With r2SCAN meta-GGA, we obtain for LiAl2SbO6 [Pmn21] a mean atomic volume of 9.7 Å³ per atom.

Calculations on BiHgCs6F2 [Fm-3m] with r2SCAN meta-GGA yield a D_calc of 4.90 g/cm³, an energy relative to competing phases of 37 meV atom⁻¹, an E_coh per atom of 2.21 eV/atom and a density of states at the Fermi level of 0.29 per eV per atom.

With r2SCAN meta-GGA, we obtain for K3Cu3P2 [R-3m] a calculated direct band gap of 1.56 eV.

Calculations on Gd2LuPt2 [C2/m] with r2SCAN meta-GGA (remark: the magnetic order is undecided) yield a maximum local magnetic moment of 7.25 μB, a magnetisation μ_0M of 0.00 T, a magnitude of the spin polarization at the Fermi level of 0.0 % and an energy advantage of parallel spin alignment over the best alternative arrangement of -1 meV per magnetic atom.